According to B3LYP-D4/C-PCM with 12 explicit outer waters, [ReO₃(OH)(H₂O)] (solvent: water) (trig. bipyramidal, 2S + 1 = 1) (remark: a species may have a lower form) has a mean bond length from Re to oxo of 1.722 Å, a mean bond length from Re to hydroxide of 1.851 Å, a mean bond length from Re to water of 2.382 Å, a mean number of hydrogen bonds donated to the outer waters of 3 and a mean number of hydrogen bonds accepted from the outer waters of 3.